HSE06 hybrid DFT gives B on N's site next to O on N's site in h-BN (space group P63/mmc) (at the measured lattice, charge 0, spin 1/2, about C1 symmetry, nucleus: B with 1 N at 1.42 Å, 1 O at 1.53 Å and 1 B at 1.55 Å, 1.55 Å from the atom with the most spin) (remark: in a test radical the isotropic part was over 25% off the all-electron value) a principal ¹¹B hyperfine value (smallest in size) of 10.1 MHz, a principal ¹¹B hyperfine value (middle in size) of -18.6 MHz, a principal ¹¹B hyperfine value (largest in size) of -20.8 MHz and a core-polarization part of the isotropic ¹¹B hyperfine coupling of -12.0 MHz.